Compound & Space group & System & Functional & Result \\
\hline
MnCo2GaN & P4/mmm & - & r2SCAN with spin–orbit coupling & magnetic anisotropy constant -1.34 MJ/m³; magnetic anisotropy energy -0.15 meV per magnetic atom \\
monoclinic FePdBr$_{6}$ & C2/m & - & r2SCAN+U+rVV10 shifted to the HSE06 gap & direct absorption at 589 nm 50 per μm \\
tetragonal Sr$_{2}$Cu$_{4}$AuGe$_{3}$ & P$\bar{4}$m2 & 197Au Mössbauer spectrum & r2SCAN & quadrupole splitting (Au) 2.05 mm/s; field gradient Vzz (Au) 19.3 ×10²¹ V/m²; field gradient's asymmetry (Au) 0.00 \\
cubic InAs(100) on a chalcopyrite CuInTe$_{2}$(001) substrate, coincidence cell 2 & - & - & r2SCAN+rVV10 & work of separation 1.49 J/m² \\